Simulation summary

Crystal  Space group  Case  Functional  DMFT spectral gap in the paramagnetic state [eV]  m*/m_band (DMFT)  Coefficient of the T-linear electronic heat capacity per formula unit in DMFT [mJ/(mol K²)]  Largest long-time local moment (z component, paramagnetic DMFT) [μB]  Largest DMFT instantaneous local moment m_inst along the spin quantisation axis [μB]
Sc4Fe2NiBe  R-3m  double counting: fixed, bands: pbesol, kelvin: 600  PBEsol+DMFT at 600 K with a fixed double counting, paramagnetic  0.0  1.54  32.5  0.77  1.94
CoPd5Pb2Bi2Se4  C2  double counting: fixed, bands: pbesol, kelvin: 600  PBEsol+DMFT at 600 K with a fixed double counting, paramagnetic  0.0  1.72  18.7  0.83  1.55